## free-standing (001) slab of antipolar orthorhombic (Pbca) ZrO2 with 6 cation layers, indexed on a 10.1 × 5.3 × 5.1 Å cell, in-plane lattice relaxed, with areas as cut, bare
one-shot HSE06 on r2SCAN+rVV10 orbitals and geometries results
remark: not checked against measurements
specific surface energy (mean of both faces): 1.66 J/m^2
E − E(bulk monoclinic P21/c): 512.9 meV per cation
parent-crystal ΔE vs. bulk monoclinic (P21/c): 54.5 meV per cation

## free-standing (011) slab of polar orthorhombic (Pca21) HfO2 with 6 cation layers, polar axis c, with 1 × (OH⁻ added on the positive face and H⁺ added on the negative face) per 37 Å² cell
r2SCAN+rVV10 results
remark: not checked against measurements
specific surface energy (mean of both faces, relative to the crystal and free H2O at 0 K): 1.48 J/m^2
relative energy (references: bulk monoclinic P21/c and free H2O, 0 K): 614.9 meV per cation
parent-crystal ΔE vs. bulk monoclinic (P21/c): 44.8 meV per cation
formation energy per pair of surface charges from the clean film and H2O (negative when energetically favoured): -3.487 eV

## free-standing (100) slab of polar orthorhombic (Pca21) Hf0.5Zr0.5O2 with 6 cation layers, polar axis c, Hf and Zr in alternate planes, with 2 × (O replaced by 2 F) on each face per 26 Å² cell
one-shot HSE06 on r2SCAN+rVV10 orbitals and geometries results
remark: not checked against measurements
specific surface energy (mean of both faces, relative to the crystal and free HF and H2O at 0 K): -1.09 J/m^2
energy measured from bulk monoclinic (P21/c) and reservoirs of free HF and H2O at 0 K: -222.5 meV per cation
parent-crystal ΔE vs. bulk monoclinic (P21/c): 66.1 meV per cation
energy of the exchange reaction between the bare film and HF, evolving H2O, per O replaced by 2 F (negative if exothermic): -2.021 eV
Δ(E_vac − E_VBM) relative to the bare film (bulk VBM, mean of the two faces): 1.52 eV